First-principles data

## wurtzite aluminum nitride (space group P63mc, hexagonal), hafnium–titanium complex (Hf(Al)–Ti(Al)), charge state 0, total spin 1, approximate point group C1
HSE results
net spin on all the Al atoms: 0.17 electrons
net spin on all the Hf atoms: 0.26 electrons
net spin on all the N atoms: 0.32 electrons
net spin on all the Ti atoms: 1.26 electrons